Computed values

r2SCAN + SOC run on zinc aluminum oxide (ZnAl₄O₇) (space group C2/c), free holes (remark: The holes are so heavy that they may hop rather than move in bands, which the calculation assumes) finished: largest ratio of power factor to scattering time at 300 K = 6.4 ×10¹⁰ W/(m K² s), largest ratio of power factor to scattering time at 600 K = 6.7 ×10¹⁰ W/(m K² s), largest ratio of power factor to scattering time at 900 K = 6.5 ×10¹⁰ W/(m K² s)
r²SCAN run on La4N2S3 (space group C2/c) finished: La RMS displacement per axis at 298 K = 0.084 Å, N RMS displacement per axis at 298 K = 0.090 Å, S RMS displacement per axis at 298 K = 0.103 Å
r2SCAN + SOC run on ordered Cd₀.₂₅Zn₀.₇₅Se (space group P4̄3m), free holes finished: largest ratio of power factor to scattering time at 300 K = 7.1 ×10¹⁰ W/(m K² s), largest ratio of power factor to scattering time at 600 K = 27 ×10¹⁰ W/(m K² s), largest ratio of power factor to scattering time at 900 K = 56 ×10¹⁰ W/(m K² s)
r²SCAN run on strontium bismuth fluoride (SrBiF₇) (space group P2₁/m) finished: root-mean-square displacement of fluorine atoms along a at 298 K = 0.133 Å, rms displacement of F along the b axis at 298 K = 0.143 Å, rms thermal displacement of F atoms parallel to c at 298 K = 0.136 Å
HSE06 + SOC run on matlockite-type CaHCl, free holes finished: thermopower S with 1e+18 carriers/cm³ at 300 K = 722 uV/K, thermopower S with 1e+19 carriers/cm³ at 300 K = 523 uV/K, thermopower S with 1e+20 carriers/cm³ at 300 K = 324 uV/K, thermopower S with 1e+21 carriers/cm³ at 300 K = 122 uV/K
r2SCAN+rVV10 and r2SCAN run on AgGaTeS (space group Cc) finished: peak electromechanical coupling k² of the shear thickness mode = 2.6 %, thin-film piezo coefficient e31f (max.) = 0.34 C m⁻², energy harvesting figure of merit in the optimum orientation = 1.3 GPa
r²SCAN run on M'-HoTaO₄, T/K = 300 finished: cubic anharmonic force as a percentage of the harmonic force at classical thermal displacements = 14, four-phonon share of heat-carrying phonon scattering in per cent = 5, percent of lattice heat conduction due to interband phonon tunneling = 5
r2SCAN+U run on nickel tungsten oxide (NiWO₄) (space group P2/c), O 1s photoelectron line finished: electron binding energy with the valence band edge Ev taken as zero = 528.30 eV
r2SCAN+rVV10 run on BaBAsS₄ (space group Pnma), T/K = 300 finished: cubic anharmonic force as a percentage of the harmonic force at classical thermal displacements = 18, four-phonon share of heat-carrying phonon scattering in per cent = 14, percent of lattice heat conduction due to interband phonon tunneling = 8
r²SCAN run on vlodavetsite (Ca₂Al(SO₄)₂ClF₂·4H₂O) finished: average second-order on-site IFC of Ca atoms = 133 N/m, average second-order on-site IFC of Al atoms = 388 N/m, average second-order on-site IFC of H atoms = 264 N/m, average second-order on-site IFC of S atoms = 1245 N/m, average second-order on-site IFC of Cl atoms = 58 N/m, average second-order on-site IFC of O atoms = 444 N/m
r²SCAN run on Ca₆Si₂NF (space group Fm3̄m) (remark: has imaginary modes) finished: minimum phonon frequency (negative if imaginary) = -57 cm^-1, maximum phonon frequency = 502 cm^-1, highest long-wavelength LO phonon frequency ωLO = 494 cm^-1
r²SCAN run on BiPO4 (space group P21/m), at 600 K finished: phononic part of the thermal conductivity for heat flow along the crystallographic a axis = 1.6 W/m-K, κL along b = 1.5 W/m-K, lattice thermal conductivity along the c axis = 2.0 W/m-K
r²SCAN run on V4Al3 (space group I4/mmm) finished: EPC constant λ = 0.30, relative contribution of the three lowest phonon branches to λ = 20 %, superconducting critical temperature Tc = 0.00 K, superconducting Tc from anisotropic theory = 0.00 K, phonon-enhanced Sommerfeld coefficient = 11 mJ/(K² mol of formula units), total DOS at the Fermi level (both spins) = 0.51 per eV per atom
HSE06 + SOC run on ZrCu2P2 (space group P-3m1), electrons finished: largest ratio of power factor to scattering time at 300 K = 0.42 ×10¹⁰ W/(m K² s), largest ratio of power factor to scattering time at 600 K = 1.5 ×10¹⁰ W/(m K² s), largest ratio of power factor to scattering time at 900 K = 3.1 ×10¹⁰ W/(m K² s)
r²SCAN run on BiCu3S3 (space group P212121) finished: static dielectric constant = 14.0
r2SCAN+rVV10 run on CsAgPSe3 (space group P21/c) finished: average second-order on-site IFC of Cs atoms = 25 N/m, average second-order on-site IFC of Ag atoms = 65 N/m, average second-order on-site IFC of P atoms = 284 N/m, average second-order on-site IFC of Se atoms = 119 N/m